Calculated properties

The Hf-S pair (Hf$_\text{Si}$–S$_\text{O}$) in low quartz (SiO$_{2}$) (ground-state configuration in each charge state) was studied in DD-r²SCAN (remark: the supercell may bias an open shell's anisotropy; not checked against measurements), where its strain derivative of the defect formation energy, dE_f/dε, for biaxial tension in the (001) plane, q = +1, E$_{F}$ at the VBM equals -111 meV/%, its strain sensitivity of the defect formation energy under [100] uniaxial tensile stress, signed minimum over orientations (q = +1, Fermi level at VBM) equals -107 meV/% and its formation energy change per unit tensile strain under [100] uniaxial stress, highest value over orientations, q = +1, E$_{F}$ at the valence band maximum equals 53 meV/%.

Within HSE06, Ca on Al's site next to Cl on O's site in alpha-Al2O3 [R-3c] (in its lowest form at each charge) (remark: the supercell may bias an open shell's anisotropy; not checked against measurements) is found to have a strain derivative of the defect formation energy, dE_f/dε, for biaxial tension in the (001) plane, q = +2, E$_{F}$ at the VBM of -460 meV/%, a strain sensitivity of the defect formation energy under [100] uniaxial tensile stress, signed minimum over orientations (q = +2, Fermi level at VBM) of -206 meV/% and a formation energy change per unit tensile strain under [100] uniaxial stress, highest value over orientations, q = +2, E$_{F}$ at the valence band maximum of -97 meV/%.

Within r²SCAN, the Ti-vacancy pair (Ti$_\text{Ga}$–V$_\text{Ga}$) in beta-Ga$_{2}$O$_{3}$ (ground-state configuration in each charge state) (remark: the supercell may bias an open shell's anisotropy; not checked against measurements) is found to have a slope of the defect formation energy versus biaxial strain in the (001) plane (tensile positive) for charge state 0 of 149 meV/% and a strain coefficient of the formation energy for uniaxial stress along [100], tension positive, charge state q = 0 of 9 meV/%.

Sc on Mg's site next to Sc on Mg's site in MgO [Fm-3m] (in its lowest form at each charge) was studied in HSE06 (remark: the supercell may bias an open shell's anisotropy; not checked against measurements), where its (dE_f/dε_∥)_min over orientations, (001) biaxial strain, tension positive, q = +1, E$_{F}$ = E$_{VBM}$ equals -147 meV/%, its largest (most positive) strain derivative of the formation energy among defect orientations, (001) biaxial tension, charge state +1, Fermi level at the valence band maximum equals -129 meV/%, its strain sensitivity of the defect formation energy under [110] uniaxial tensile stress, signed minimum over orientations (q = +1, Fermi level at VBM) equals -95 meV/% and its formation energy change per unit tensile strain under [110] uniaxial stress, highest value over orientations, q = +1, E$_{F}$ at the valence band maximum equals -45 meV/%.

Ca on Y's site next to N on O's site in cubic Y2O3 [Ia-3] (in its lowest form at each charge) was studied in DD-r²SCAN (remark: the supercell may bias an open shell's anisotropy; not checked against measurements), where its (dE_f/dε_∥)_min over orientations, (001) biaxial strain, tension positive, q = +2, E$_{F}$ = E$_{VBM}$ equals -123 meV/%, its largest (most positive) strain derivative of the formation energy among defect orientations, (001) biaxial tension, charge state +2, Fermi level at the valence band maximum equals -9 meV/%, its strain sensitivity of the defect formation energy under [110] uniaxial tensile stress, signed minimum over orientations (q = +2, Fermi level at VBM) equals -50 meV/% and its formation energy change per unit tensile strain under [110] uniaxial stress, highest value over orientations, q = +2, E$_{F}$ at the valence band maximum equals 34 meV/%.